Formula  System  Theory  Remark  Result
InP  vacancy-S pair (V<sub>In</sub>–S<sub>P</sub>), energetically preferred configuration in each charge state  HSE  the spin is unsure  (0/-) thermodynamic transition level above the valence band edge 0.42 eV; shift per unit pressure of the (0/-1) defect level measured from the valence band edge, E<sub>T</sub> − E<sub>V</sub> -43 meV/GPa; rate of change with pressure of E<sub>C</sub> − E<sub>T</sub> for the (0/-1) level 132 meV/GPa
rhombohedral BaTiO<sub>3</sub>  Au-on-Ti substitution (Au<sub>Ti</sub>)  DD-RSH-CAM  spin-orbit coupling matters here, and is left out; less sure for a partly filled d or f shell  (+/-) thermodynamic transition level above the valence band edge 1.96 eV; (+/-) thermodynamic transition level below the conduction band edge 3.23 eV; (-/2-) thermodynamic transition level above the valence band edge 2.50 eV; (-/2-) thermodynamic transition level below the conduction band edge 2.70 eV; (2-/3-) thermodynamic transition level above the valence band edge 3.14 eV; (2-/3-) thermodynamic transition level below the conduction band edge 2.05 eV